DFT results

compound; case; theory; remark; dopant segregation energy referenced to the film's central layers (negative when segregation is favoured) [eV per Si]
a free-standing (-111) film of 6 cation layers cut from monoclinic (P21/c) HfO2; bare, doped with 1 Si for Hf per 44 Å² cell, dopants in the second cation layer; r²SCAN+rVV10; this method missed its lab check; -0.103
freestanding ZrO2 membrane with (001) faces and 6 cation layers, derived from the polar oIII polymorph (Pca2_1); 1×2 slab, polar direction c, coverage of 2 OH⁻ (positive face) and 2 H⁺ (negative face) per 53 Å² cell, 1 substitutional Si per cell on the Zr sublattice in the positive face's first cation plane; LDA on r²SCAN+rVV10 geometries; the same calculation in r2SCAN+rVV10 missed its lab check; -1.141
slab model of the monoclinic Hf0.5Zr0.5O2 (-111) surface (P21/c, free-standing, 6 cation layers); Hf and Zr in alternate planes, bare, doped with 1 Si for Hf per 44 Å² cell, dopants in the outermost cation layer; r²SCAN+rVV10; this method missed its lab check; -1.154